When PbZn3Se2STe [Cm] (on the lattice of CdZn3Se2STe) is calculated with HSE06, the lowest zone-centre optic mode frequency (negative when imaginary) is 28.49 cm^-1.
We ran PBEsol on ordered Li₀.₅Na₀.₅AgSe [P3̄m1] (remark: doubtful: the cell is unstable against strain in DFT) and found that its elastic constant C11 is 62.79 GPa, its elastic constant C12 is 60.23 GPa, its elastic constant C13 is 17.11 GPa, its elastic constant C33 is 41.94 GPa and its elastic constant C44 is 4.56 GPa.
When TiTaNb4N6 [P-6m2] is calculated with GAM, the enthalpy of formation is -0.56 eV/atom.
We ran LDA on Pt3Ni2Cd [P4/mmm] and found that its mean density of states in a window of roughly ±0.2 eV centred on EF is 1.234 states/eV per atom, its degree of spin polarisation around EF is -20.85 % and its maximum local spin moment is 0.499 μ_B.
When Mo1 Rh1 [P4/mmm] is calculated with HSE06, the enthalpy of formation is -0.24 eV/atom.
When Zn5 Zr1 [P2/m] is calculated with vdW-DF3-opt1, the mean density of states in a window of roughly ±0.4 eV centred on EF is 0.390 states/eV per atom.
When Nb3 Si2 [P4/mbm] is calculated with rMS-RPBEl, the cell volume per atom is 15.8 Å^3/atom.
When silica (SiO₂) [Cc] (-0.8% biaxial strain parallel to (010)) is calculated with HSE06+BSE, the EB of the lowest-lying direct exciton is 1.286 eV and the refractive index at 589 nm including excitonic effects is 1.545. Experimentally, unstrained SiO2 (tridymite, Cc) has a refractive index of 1.47 (at 589 nm, average over directions). Experimentally, unstrained SiO2 (α-quartz, P3121) has an exciton binding energy of 0.6 eV (single crystal, approximate, absorption edge minus first exciton peak).